Computed values

[r2SCAN+U] Na2Co2MnO6 (C2/m, No. 12): net magnetic moment μ = 0.27 μB per atom
[r2SCAN] Y2RhSn (P2_1/m, No. 11): Fermi-level density of states = 0.42 per eV per atom
[r2SCAN+rVV10] Cs2CaInSb2 (Ibam, No. 72): real part of the relative permittivity at 633 nm = 9.7, Im(ε) at 633 nm = 7.1
[r2SCAN] Ti3PtN (Imma, No. 74): Fermi-level density of states = 0.55 per eV per atom
[r2SCAN] Ca5AgZn4 (P4/mmm, No. 123): bare plasma frequency ωpl = 5.64 eV, r.m.s. Fermi speed = 6.89 ×10⁵ m/s, bulk resistivity × electron mean free path = 11.6 ×10⁻¹⁶ Ω m², minimum plasma frequency = 5.42 eV, maximum plasma energy ħω_p = 5.75 eV, ρλ product along the best axis = 11.0 ×10⁻¹⁶ Ω m²
[HSE06] C14H16N2OS (P21): theoretical smallest direct gap = 3.71 eV, theoretical Eg (with SOC) = 3.70 eV
[r2SCAN] CsReO2Cl4 (P2_1/c, No. 14): EFG Vzz (Cs) = 3.46 ×10²¹ V/m², EFG asymmetry parameter η at the Cs site = 0.84, abs(CQ) for Cs = 0.287 MHz, Cs NQR frequency ν_NQR (highest line) = 0.057 MHz, EFG Vzz (Re) = 27.8 ×10²¹ V/m², EFG asymmetry parameter η at the Re site = 0.81
[r2SCAN+rVV10] C6H13HgNO2Se (P2_1, No. 4): enthalpy of formation = -0.27 eV/atom
[r2SCAN+rVV10] RbSb4F13 (I4/m): band gap pressure coefficient = -51.6 meV/GPa, theoretical volume deformation potential of the band gap aV = 1.20 eV, theoretical aV (lowest direct gap) = 0.97 eV, bulk modulus under hydrostatic loading = 23.2 GPa
[r2SCAN] La3PdAu3 (Imm2): imaginary part of the dielectric constant due to interband transitions at 0.5 eV = 63, imaginary part of the dielectric constant due to interband transitions at 0.75 eV = 56, imaginary part of the dielectric constant due to interband transitions at 1 eV = 40, imaginary part of the dielectric constant due to interband transitions at 1.25 eV = 27, imaginary part of the dielectric constant due to interband transitions at 1.5 eV = 18, imaginary part of the dielectric constant due to interband transitions at 2 eV = 9.9
[r2SCAN+rVV10 shifted to the HSE06 gap] Li2SrPuCl8 (P2/m, No. 10): theoretical blueshift of the absorption onset from the bandgap = 0.05 eV, absorption threshold for vertical transitions at α = 10 μm⁻¹ = 4.46 eV, optical absorption coefficient for vertical transitions at a wavelength of 589 nm = 0.00 per μm, ideal solar conversion efficiency of a 0.5 micron thick PV cell without phonon-assisted absorption = 10.1 %
[r2SCAN] Ti5MnGa2 (I4/mmm, No. 139): enthalpy of formation = -0.28 eV/atom
[r2SCAN+rVV10] Ba3Bi (P21/m): bare plasma frequency ωpl = 1.20 eV, r.m.s. Fermi speed = 3.09 ×10⁵ m/s, bulk resistivity × electron mean free path = 112 ×10⁻¹⁶ Ω m², minimum plasma frequency = 0.69 eV, maximum plasma energy ħω_p = 1.68 eV, ρλ product along the best axis = 57.3 ×10⁻¹⁶ Ω m²
[r2SCAN+U] AlCrF6 (Fm-3m, No. 225): density ρ = 3.16 g cm⁻³
[r2SCAN+rVV10] BiMnSe2Cl (C2/m, No. 12): hole effective mass along a = 0.45 m_0, b-axis hole mass mh,b = 0.53 m_0, out-of-plane hole effective mass (⊥ ab) = 5.6 m_0
[r2SCAN] Ce(SeO3)2 (P2_1/c, No. 14): nearest-neighbour bond length d(Se–O) = 1.68 Å, nearest-neighbour bond length d(Ce–O) = 2.26 Å